First-principles data

* MgPbSn4Se6 [P2/m], neutral Sn vacancy (site 2 of 2), 24-atom cell, from the pure elements: r2SCAN E_f 0.46 eV
* Ta₃Mo [Immm], (010) facet, slab thickness = 6.9 Å: r2SCAN average nearest-neighbor distance 2.743 Å, slab thickness between the outermost nuclei 4.600 Å, minimum interatomic distance 2.732 Å